According to LAK on r²SCAN geometries, a Zn atom (bonded to 5 O; 3.85 Å from the defect) at an O vacancy holding one H (charge +1; as H on metal; the missing O was bonded to 2 In and 1 Zn; nearest metals Zn at 1.9 Å, In at 2.1 Å, In at 2.3 Å, Ga at 3.2 Å and Ga at 3.3 Å) in amorphous InGaZnO4 (cooled at 270 K/ps) (remark: such values missed their lab check; a learned potential made the glass) has a quadrupole coupling C_Q of ⁶⁷Zn of 34.2 MHz.
At the harmonic transition-state theory on r²SCAN+rVV10//rev-vdW-DF2 level, the reaction Ir(cyclo[CCHCHCHCH])* → Ir* + cyclo[CCHCHCHCH]* on Al/Ir-terminated IrAl(110) (remark: the same calculation in rev-vdW-DF2 missed its lab check on barriers) shows a log10 of the forward rate constant in s⁻¹ (200 °C) of -2.5, a log10 of the forward rate constant in s⁻¹ (300 °C) of 0.3, a log10 of the forward rate constant in s⁻¹ (400 °C) of 2.2 and a log10 of the backward rate constant in s⁻¹ (300 °C, per site at unit coverages) of 11.8.
According to optB88-vdW//rev-vdW-DF2, Co(acac)2 adsorbed on Al/Co-terminated CoAl(110) precovered with 4.4 C2H5 per nm² (1.6 nm² cell, acac: acetylacetonate) (remark: the same calculation in rev-vdW-DF2 missed its lab check on clean surfaces) has an adsorption energy (negative if bound) of -1.26 eV.
According to DFT (r2SCAN), an extra Al atom in densified amorphous SiO2 (charge 0, mean over cells' lowest sites) (remark: this method missed its lab check; the glass is a bond-switching model) has a distance from Al to its nearest atom of 1.71 Å.
According to r²SCAN ΔSCF on r²SCAN+rVV10 geometries, a Hf atom (in Cl2Hf; bonded to 2 Cl, and to 4 O of the surface) of the adsorbed product of the step O-H* + O-HfCl3* → (O)2HfCl2* + HCl (earlier: HfCl4 binds at O-H and loses Cl as HCl) on hydroxylated α-Al2O3(0001) termination with 15.3 μ-OH/nm² (surface coverage 0.73 nm⁻²) (remark: its lab check passed, but had no case like this; its calibration, in a metal, may not carry over; the product may have lower forms; less sure for a transition metal in a compound) has a core-level Hf 4f7/2 binding energy (from the vacuum level of the adsorbate-free surface, calibrated to one measured line) of 20.55 eV.
At the DFT (r2SCAN) level, interstitial O in amorphous In-Ga-Zn oxide (In:Ga:Zn = 10:1:1) (at a site where it rests at charge 0 as a peroxide ion, with O bonded to In at 2.13 Å, In at 2.20 Å, and O bonded to In at 2.14 Å, In at 2.29 Å, In at 2.47 Å) (remark: a learned potential made the glass; not checked against measurements, and a related check on crystals missed; a single hole may be bound too weakly; one site in one model) shows an effective correlation energy U of 0.41 eV.
According to ωB97X-D3(BJ), gaseous SnH2(NHMe2)⁺ (doublet, cation of: (dimethylamine)dihydridotin) has a zero-point energy of 2.971 eV.
According to rev-vdW-DF2, O_S substitutional impurity in unsupported Janus monolayer MoSSe with 2H structure (remark: not checked against measurements) has a formation energy when neutral (from O2 gas and α-S) of -1.17 eV.
At the DFT (r2SCAN) level, Mn segregant at the Ta-terminated Mo(110)/WC-type TaN(0001) coincidence interface (1.05 nm² of interface per solute atom, surface cell ratio 15:14, relative rotation 0.4°, residual TaN strain 1.4% / -0.7%) (remark: this method missed its lab check; an idealized interface, with no sites tried inside the TaN; the host has moments that may be an artifact) shows a Rice-Wang change in the work of separation per solute atom (negative if embrittling) (solute on the TaN fracture surface) of -0.40 eV and a change in the work of separation per area (solute on the TaN fracture surface) of -0.06 J/m².
According to r²SCAN on HSE06 geometries, the Si-vacancy pair (Si_Hf–Vac_O) in monoclinic hafnium(IV) oxide (charge -1, spin 1/2, on the O site with 3 Hf at a mean 2.08 Å, about C1 symmetry, nucleus: Si with 2 O at 1.70 to 1.74 Å and 1 Hf at 2.75 Å, part of the defect and with the most spin) (remark: the isotropic part lacks core polarization) has an isotropic ²⁹Si hyperfine coupling a of -828 MHz and an axial ²⁹Si hyperfine coupling b (A∥ = a + 2b) of -63.6 MHz.
According to r²SCAN-D4//PBE0-D3(BJ), the gas-phase reaction Y(NHMe)3 → YH(NHMe)2 + HN=CH2 (remark: not checked against measurements) has a reaction enthalpy at 298 K of 210.1 kJ/mol.
According to rev-vdW-DF2, atomic P adsorbed on Ni-terminated δ-Ni2Si(100) (axes b < a < c) (surface cell area 1.05 nm²) (remark: at best metastable in rev-vdW-DF2) has a work function (17.2 per nm²) of 4.60 eV and a mean Bader charge per adsorbate (17.2 per nm²) of -0.10 e.
At the PBE0-D3(BJ)//ωB97X-D3(BJ) level, the electron-induced loss of a singly charged hydrogen cation from gas-phase As2H4 leaving neutral AsH2AsH and 2 free electrons (parent molecule: diarsane) shows a thermochemical threshold energy at 0 K of 16.59 eV.
At the LAK on r²SCAN geometries level, an O atom (bonded to 2 Ga and 2 Zn; to 2 Ga and 1 Zn without the defect; 2.92 Å from the defect) at an O vacancy (charge 0; the missing O was bonded to 2 In and 2 Zn; nearest metals Zn at 1.7 Å, In at 2.2 Å, In at 2.6 Å, Zn at 3.0 Å and Ga at 3.1 Å) in amorphous In-Ga-Zn oxide (In:Ga:Zn = 1:1:2) (remark: such values missed their lab check; a learned potential made the glass) shows a quadrupole coupling C_Q of ¹⁷O of 2.98 MHz.
At the r²SCAN+rVV10 level, single Rh adatom on freestanding single-layer h-BN with an B-centred tetravacancy (central B and its three neighbours removed) (as adsorbed) shows a Bader charge of Rh of -0.20 e, a Hirshfeld moment of Rh of 0.76 μB, a net spin moment of 1 μB and a shortest Rh-B distance of 2.04 Å.
According to ωB97M-V/SMD//B3LYP-D4, the aqueous reaction H2O + GeH(GeH3)2(SiH3) → H2 + Ge(OH)(GeH3)2(SiH3) (undissociated molecules at 1 mol/L in pure water, no explicit solvent) (remark: checked against only a few measurements) has a Gibbs energy of reaction at 25 °C of 11.6 kJ/mol and an electronic energy of reaction of 25.7 kJ/mol.